Computed values

Q: What does DFT (PBEsol) give for the (100) sodium copper trifluoride surface in Pnma (11.1-Å-thick slab) (remark: doubtful)?
A: The vacuum work function is 6.14 eV.

Q: What does r2SCAN+SOC give for the (100) YTaGe surface in P4/nmm (6.0-Å-thick slab)?
A: The vacuum work function is 3.79 eV.